Computed values

HSE06 run on Mg2TaS3 (P-3m1) finished: computed bandgap = 0.00 eV
r2SCAN run on TaMnRu6 (P4/mmm) (remark: doubtful) finished: computed bandgap = 0.00 eV
HSE06 run on LaBiS (P4/nmm), -2.4% biaxial strain in the (001) plane, other dimensions held finished: computed bandgap = 0.00 eV
evGW0@r2SCAN run on C8H6CrO4 (P-1) finished: computed bandgap = 4.95 eV
HSE06 run on Mo2AlN (P63/mmc) finished: computed bandgap = 0.00 eV
HSE06 run on TaW2N3 (R32) finished: computed bandgap = 0.00 eV
mBEEF run on Zr2Co3Ni (R-3m), +1.5% biaxial strain in the (10-10) plane, other dimensions held finished: computed bandgap = 0.00 eV
WC run on ScAl6BSb8 (P3m1) finished: computed bandgap = 0.00 eV
HSE06+D3(BJ) run on C6H8N2O2 (P21/c), at 1.5 GPa finished: computed bandgap = 3.12 eV
WC run on NbMoW5 (Cm), +3% biaxial strain in the (001) plane finished: computed bandgap = 0.00 eV
vdW-DF-cx run on Rb2KNb3O9 (P3m1), at 6 GPa finished: computed bandgap = 2.25 eV
TM run on Ca3PbSe4 (I4/mmm) finished: computed bandgap = 1.51 eV